TASK on r2SCAN+rVV10 geometries predicts that a zero-bias MIM junction of FE Hf₀.₅Zr₀.₅O₂(001) (Pca2_1) with W(110) on both sides (8 cation planes thick, ordered alloy, bcc W strained to fit the film, abrupt single-domain model, polarization counted from cubic fluorite, with 1/2 O removed for each outermost cation at its top interface) (remark: not checked against measurements) has a change in mean electron barrier of both interfaces on polarization reversal (Pup − P_down) of -0.53 eV.
ωB97M-V//ωB97X-D3(BJ) gives the gas-phase dissociation iPr-fmd⁻ → (CH3)2CHNCH + NiPr⁻ (parent molecule: the neutral radical of the N,N'-diisopropylformamidinato ligand) (remark: not checked against measurements) a reaction energy for dissociation at 0 K of 5.37 eV.
r2SCAN-D4//ωB97X-D3(BJ) predicts that the gas-phase dissociative electron attachment e⁻ + P(CF3)2 → P(CF3) + CF3⁻ (remark: not checked against measurements) has a 0 K thermochemical threshold energy of 1.14 eV.
rev-vdW-DF2 gives Br loss from SiBrCl₃* to give SiCl₃* and Br* on the Si-terminated (210) facet of TiSi (axis convention b < c < a) (remark: not checked against measurements) a reaction energy at infinite separation of the adsorbed species of -1.78 eV.
r2SCAN+rVV10 gives one Hf atom on free-standing monolayer 1H-MoS2 with a vacancy of one Mo and three of its S neighbours (cut from the upper face) (where it lands from below) a Bader charge of Hf of 1.65 e, a Hirshfeld magnetic moment of Hf of 0.25 Bohr magnetons, a net magnetic moment (spin) of 2 Bohr magnetons, a nearest-neighbor Hf–S distance of 2.42 Å and a nearest-neighbor Hf–Mo distance of 3.13 Å.
r2SCAN+rVV10//rev-vdW-DF2 predicts that the reaction SiClI2* → SiI2* + Cl* on Co/Si-terminated CoSi2(110) (remark: the same calculation in rev-vdW-DF2 missed its lab check) has an activation energy from the adsorbed reactant of 0.51 eV.
(RPA+rSE)@PBEsol//r2SCAN+rVV10 predicts that the reaction HCl(g) → HCl(surface, split or whole) on initially bare bixbyite In2O3(111), after adsorbing 3.4 HCl per nm² (1.78 nm² cell) (remark: not checked against measurements) has a mean ΔE_rxn from zero up to this coverage of -1.84 eV.
rev-vdW-DF2 gives the band of the C-C stretch of CH bonded to two C and Hf (mixed with the rock of CH3 bonded to N; skeletal bend at Hf bonded to five C, two N and O; the lower in wavenumber of 2 such; one mode per cell) at the reacting site before the step O-Hf(C5H5)(NMe2)2* → O-HfH(C5H5)(NMe2)* + MeN=CH2 (earlier: HfCp(NMe2)3 binds at O-H and loses NMe2 as HNMe2) on hydroxylated (101) face of α-cristobalite SiO₂ with 4.9 OH nm⁻² present as single silanols (1.6 nm² cell) (remark: not checked against measurements) an integrated IR absorption intensity per cell, polarised along the surface normal of 0.6 km/mol.
r2SCAN+rVV10 predicts that Lu,Nb-codoped polar orthorhombic HfO₂ (Pca2₁) with 12.5% Lu and 12.5% Nb on the cation sites (stress-free, one quasi-random Hf24Lu4Nb4O64 cell, lowest unconstrained path found for polarization reversal in 32 formula units) (remark: not checked against measurements) has a ferroelectric switching barrier of 48.7 meV per formula unit.
B2GP-PLYP-D3(BJ)//ωB97X-D3(BJ) predicts that the gas-phase dissociative ionization e⁻ + ZrCpMe → ZrMe + Cp⁺ + 2 e⁻ (remark: not checked against measurements; a ground state's spin is unsure; spin-contaminated) has a 0 K thermochemical threshold energy of 12.93 eV.
B3LYP-D4/C-PCM predicts that the aqueous oxidation of the Si-Si bond of SiH(OH)-SiH2 in the ring SiH(OH)(SiH2)4 (a cluster model of amorphous silicon) by peracetic acid (3 further explicit waters, etchant at 1 mol/L, multistep oxidation) (remark: this method missed its lab check) has a free energy difference at 25 °C between the two points that fix the ωB97M-V barrier (upper minus lower) of 69.4 kJ/mol.
HSE06 (partly with r2SCAN force constants) + T-matrix and Boltzmann transport predicts that the point defect In_Be in bromellite (BeO) (charge -1, no free-carrier scattering, 1e20 defects/cm³) (remark: the same calculation in r2SCAN missed its lab check on dopants that give free carriers; from a small supercell, whose images affect the defect strongly) has an average mass-only phonon-defect scattering rate at 3 THz of 19 ns⁻¹, an average mass-only phonon-defect scattering rate at 4 THz of 260 ns⁻¹, an average mass-only phonon-defect scattering rate at 6 THz of 160 ns⁻¹, an average mass-only phonon-defect scattering rate at 8 THz of 62 ns⁻¹, an average mass-only phonon-defect scattering rate at 12 THz of 49 ns⁻¹ and an average mass-only phonon-defect scattering rate at 16 THz of 69 ns⁻¹.
HSE06 on r2SCAN geometries gives a Zn atom (bonded to 4 O; 3.58 Å from the defect) at an O vacancy holding one H (charge +1; as H on metal; the missing O was bonded to 1 In, 1 Ga and 1 Zn; nearest metals Ga at 1.8 Å, In at 2.0 Å, Zn at 2.8 Å, In at 3.4 Å and Zn at 3.7 Å) in amorphous In-Ga-Zn oxide (In:Ga:Zn = 5:1:6) (remark: such values missed their lab check; a learned potential made the glass) a ⁶⁷Zn quadrupolar coupling constant C_Q of 18.8 MHz.
r2SCAN-D4//PBE0-D3(BJ) gives the gas-phase reaction Ni(acac)2 → Ni(acac) + acac (acac: acetylacetonate) (remark: not checked against measurements; the program warned about an electronic state; a ground state's spin is unsure) an enthalpy of reaction at 298 K of 395.8 kJ/mol.
ωB97M-V//ωB97X-D3(BJ) predicts that the gas-phase dissociative electron attachment e⁻ + BBr3(NCMe) → BBr2(NCMe)⁻ + Br (NCMe: acetonitrile) (remark: not checked against measurements) has a 0 K thermochemical threshold energy of 1.15 eV.
DD-PBE0 on HSE06 geometries predicts that a vacancy of Al in alpha-Al2O3 (R-3c) (charge +1, spin 1, about C1 symmetry, nucleus: Al with 6 O at 1.84 to 1.96 Å, 1.91 Å from the atom with the most spin) (remark: the state is in doubt; the isotropic part lacks core polarization) has an isotropic component of the aluminum-27 hyperfine interaction of -9.76 MHz and a ²⁷Al anisotropic hyperfine constant b (A∥ = a + 2b) of 0.74 MHz.